DFT results

compound  symmetry  system  theory  ionization potential [eV]
SrMg2Bi2  P-3m1  (11-20) surface, 4.8 Å film  PBE+D4  4.60